yttrium platinum gallium silicide Y₃PtGa₃Si₂ [#189] by r2SCAN+SOC → density of states N(E) averaged over approximately EF ± 0.2 eV 0.411 states/eV per atom
Cd₂ZnS₂Te [#8] by HSE06 → computed band-gap energy 1.40 eV
Ga₂BP₃ [#44] by PBEsol → longitudinal wave velocity of the polycrystalline aggregate 7.071 km/s, transverse elastic wave velocity in the polycrystal 4.231 km/s, Debye temperature from elastic constants 543.5 K
hafnium tantalum nitride Hf₃TaN₄ [#187] by HSE12s → computed band-gap energy 0.00 eV
IrAgCu₂ intermetallic [#123], pressurized to 5 GPa by r2SCAN → lowest Γ-point phonon frequency excluding acoustic modes (imaginary reported as negative) 93.62 1/cm
InSiTe₂S [#5], pressurized to 2 GPa by PET-OMat-S+D3(BJ) (machine-learned potential) → cell volume per atom 25.9 Å³ per atom
GaIn₄As₃Sb₂ [#160], under biaxial strain of +1% in the (11-20) plane by SOGGA → cell volume per atom 29.7 Å³ per atom
ordered Mg₀.₇₅Zn₀.₂₅Se [#38] by r2SCAN → cell volume per atom 26.5 Å³ per atom